Simulation summary

formula, symmetry, functional, K_0 [GPa]
Pd6PtIn, C2/m, DFT-r2SCAN, 183
Sc2ZrN3, "Immm, No. 71", DFT-r2SCAN, 231
Y3Ni4Si4, "Immm, No. 71", DFT-r2SCAN, 128
IrVO5, "C2/c, No. 15", DFT-r2SCAN, 66
LiMgPtAl, "F-43m, No. 216", DFT-r2SCAN, 103
Ti3NbC, "C2/m, No. 12", DFT-r2SCAN, 153
Ba24Cr7O44(SeO4), "Cm, No. 8", DFT-r2SCAN, 37
AgZnInTe3, "C222, No. 21", r2SCAN+rVV10, 47
LiZn2AlSe4, "I-42m, No. 121", r2SCAN+rVV10, 55
Ta3Ni4, "I4/mmm, No. 139", DFT-r2SCAN, 231
Sc2Pt3Si5, "Ibam, No. 72", DFT-r2SCAN, 159
Co3Ni5, "Cmmm, No. 65", DFT-r2SCAN, 218